According to DFT (r2SCAN), Pd6PtAg [P4/mmm, tetragonal] has an average Bader volume of Pd of 15.0 Å^3, an average Bader volume of Pt of 16.9 Å^3 and an average Bader volume of Ag of 14.9 Å^3.
At the DFT (r2SCAN) level, LiTa3Ir4Sb4 [I-42m, tetragonal] shows an average net Bader charge per Li atom of 0.87 e, an average net Bader charge per Ta atom of 1.54 e, an average net Bader charge per Ir atom of -1.56 e and an average net Bader charge per Sb atom of 0.18 e.
According to r2SCAN+rVV10, C8H12MnN10O2 [Cc] has an electron m* (∥ b) of 21 m_0, an electron m* at 2° relative to [10−1] of 29 m_0 and an electron m* at 9° relative to [101] of 43 m_0.
According to r2SCAN+U, Fr2KMo3F12 [R-3m, rhombohedral] has a zz component of the Fr electric-field-gradient tensor in its principal axis system of -6.80 ×10²¹ V/m², a ηQ(Fr) of 0.00, a zz component of the K electric-field-gradient tensor in its principal axis system of 2.80 ×10²¹ V/m², a ηQ(K) of 0.00, an abs(CQ) for K of 4.08 MHz and a highest nuclear quadrupole resonance frequency of potassium of 2.04 MHz.
At the DFT (r2SCAN) level, CuMoC2O4NH5 [P-1, triclinic] shows an average Bader volume of N of 9.8 Å^3, an average Bader volume of H of 5.6 Å^3, an average Bader volume of Cu of 10.7 Å^3, an average Bader volume of Mo of 10.9 Å^3, an average Bader volume of C of 7.9 Å^3 and an average Bader volume of O of 17.1 Å^3.
According to r2SCAN+rVV10, Ta2CTeS [P3m1, trigonal] has an abs(CQ) for S of 3.04 MHz and a highest nuclear quadrupole resonance frequency of sulfur of 1.52 MHz.
According to DFT (r2SCAN), LaY6Sc2 [P-62m, hexagonal] has a magnetic moment at the La site of 0.42 Bohr magnetons and a magnetic moment at the Sc site of 0.31 Bohr magnetons.
According to DFT (r2SCAN), iridium trifluoride (IrF3) [R-3c, rhombohedral] has an average net Bader charge per Ir atom of 1.79 e and an average net Bader charge per F atom of -0.60 e.